Calculated properties

## monoclinic Rb4Be3O5 (C2/c, monoclinic)
DFT (r2SCAN) results
calculated energy gap: 3.7 eV

## rhombohedral Bi2MnGeS6 (R3, rhombohedral)
DFT (r2SCAN) results
distance to the convex hull: 123 meV atom⁻¹
cohesive energy per atom: 3.38 eV atom⁻¹
volumetric mass density: 5.44 g/cc
SOC-corrected formation energy: -0.367 eV atom⁻¹

## cubic CsBC3ClF9 (P2_13, cubic)
DFT (r2SCAN) results
C11: 18.2 GPa
C12: 5.0 GPa
C44: 3.9 GPa

## rhombohedral TlGdS2 (R-3m, rhombohedral)
hybrid DFT (HSE06) results
calculated direct band gap: 2.25 eV
calculated band gap including spin-orbit coupling: 2.15 eV

## orthorhombic ZrTi2Co (Pnma, orthorhombic)
DFT (r2SCAN) results
average interband ε₂ between 800 and 2500 nm: 44

## tetragonal TaV4W5 (P4/mmm, tetragonal)
DFT (r2SCAN) results
density of states at the Fermi level with spin-orbit coupling: 0.84 per eV per atom
SOC-corrected cohesive energy: 6.46 eV atom⁻¹

## monoclinic MgGe2VO6 (P2_1/c, monoclinic)
r2SCAN+U results
conduction-band density-of-states effective mass: 0.45 mₑ
electron effective density of states (Nc) at room temperature: 7.7e+18 cm^-3
gap to the next-higher conduction band in the same spin channel: 1.29 eV
hole DOS effective mass: 26 mₑ
effective density of states in the valence band at room temperature: 3.3e+21 cm^-3
ΔE to next VB (same spin): 0.00 eV

## V4ZnGeN2 (P-6m2)
DFT (r2SCAN) results
nearest-neighbour bond length d(V–N): 1.99 angstrom
nearest-neighbour bond length d(V–Ge): 2.64 angstrom
nearest-neighbour bond length d(V–Zn): 2.73 angstrom